Simulation summary

At the PBEsol on r2SCAN+rVV10 geometries level, a free-standing brookite TiO2 nanosheet with (100) faces and 2 cation layers (indexed with a = 9.2 Å, b = 5.4 Å, c = 5.1 Å, no adsorbates) (remark: not checked against measurements; these methods wrongly put other TiO2 phases below rutile) shows an energy of the crystal that it was cut from relative to the bulk rutile (P42/mnm) phase of -41.9 meV per cation.